At the MS2 level, v_Ti⁰ (site 2 of 3) in Ti₃TaAl₈ [Imm2] (simulation box of 24 atoms) shows a density of states within about 0.4 eV of the Fermi level of 0.423 states/eV per atom.

At the GGA-PBEsol level, v_Si⁰ (next to 5 Si and 5 W) in W₂GeSi₃ [Amm2] (simulation box of 36 atoms) shows a density of states within about 0.4 eV of the Fermi level of 0.295 states/eV per atom.